DFT results

PBEsol gives Zn substituting for Al in Sc3AlO [Pm-3m] (1 in 8) a density of states within about 0.4 eV of the Fermi level of 0.612 states/eV per atom. PBEsol gives Na4Ca2Ge2ICl11 [P1] (middle pair) a computed widest gap near the Fermi level of 3.606 eV and a computed gap between filled and empty levels of 3.606 eV. r²SCAN+D3(BJ) predicts that the (100) surface of La4In2O [I4/mmm] (4.9 Å film) has a density of states within about 0.2 eV of the Fermi level of 0.843 states/eV per atom. PBEsol predicts that Ca4La2As3O2 (101) [I4/mmm] (13.3 Å thin film) has a work function of 2.20 eV. LDA gives SnSiS2Te2 [P21] (remark: doubtful: it includes the strain energy of another functional's geometry) an energy of mixing from SiSTe and SnSTe in the P21/c structure of 1.330 meV/atom. MACE-MPA-0 (machine-learned potential) predicts that LiTiTe2 [P-3m1] has a volume of 23.6 Å³ per atom. r2SCAN gives N_O (next to 2 V and 1 W) in WVO4 [I41md] (12.5% N-doped) a density of states within about 0.4 eV of the Fermi level of 0.320 states/eV per atom. HSE06 gives neutral Te_Ca in Ca2TeO5 [C2/c] (supercell of 32 atoms) a computed widest gap near the Fermi level of 2.349 eV and a computed gap between filled and empty levels of 2.349 eV. r²SCAN+SOC predicts that Na substituting for Nb in rock-salt NbC [Fm-3m] (1 in 16) has a density of states within about 0.4 eV of the Fermi level of 0.346 states/eV per atom. r2SCAN predicts that CaCuW2O8 [P-1] has a lattice constant a of 4.853 Å, a lattice constant b of 5.950 Å and a lattice constant c of 6.130 Å. PBEsol predicts that neutral C_i in Sr2MgIn7 [P-4m2] (supercell of 30 atoms) has a density of states within about 0.4 eV of the Fermi level of 0.343 states/eV per atom. r²SCAN+D3(BJ) predicts that the (010) surface of ScZr5N6 [C2/m] (4.8 Å film) has a surface energy of 3.49 J/m². PBEsol predicts that a neutral Si vacancy (site 6 of 7) in TaSi7C8 [Cm] (32-atom cell, from the pure elements) has a formation energy of 5.69 eV. PBEsol predicts that CuCd2GaTe2S2 [C2] has an electron effective mass of 0.07 electron masses. HSE06 gives YSc2Pd4Zn (11-20) [R-3m] (4.6 Å thin film) a work function of 3.37 eV. BEEF-vdW gives the (11-20) surface of La2PTe [R3m] (8.5 Å film) a work function of 3.19 eV. r²SCAN+rVV10 predicts that TaRuGe (11-20) [P-6m2] (10.6 Å thin film) has a density of states within about 0.2 eV of the Fermi level of 0.777 states/eV per atom. vdW-DF3-opt2 gives the (100) surface of In8Se [I4/mmm] (11.3 Å film) (remark: doubtful: it includes the strain energy of another functional's geometry) a surface energy of 0.45 J/m². PBEsol predicts that Si_Ga in CuAu-ordered GaP0.5As0.5 (12.5% Si doping, +1% biaxial strain in the (001) plane) has a lattice constant a of 3.962 Å, a lattice constant c of 5.465 Å, a mean distance from the doped site to its 4 nearest neighbours of 2.371 Å and a change in volume per atom of -0.551 %. PBEsol predicts that FePdSb4 (010) [P21/c] (12.7 Å thin film) has a surface energy of 0.62 J/m². r2SCAN predicts that Fe4Ni (0001) [R-3m] (10.0 Å thin film) has a surface energy of 2.49 J/m². r²SCAN+SOC gives AuCu2Mg [F222] a density of states within about 0.4 eV of the Fermi level of 0.291 states/eV per atom. GAM gives CaVGe3 [P63/mmc] (remark: doubtful: it includes the strain energy of another functional's geometry) a formation energy of -0.06 eV per atom. r2SCAN gives neutral La_Y in LaYGaAl [F-43m] (supercell of 32 atoms) a mean outward shift of the defect site's first shell of neighbours of 0.057 Å and a largest shift of a host atom of 0.060 Å.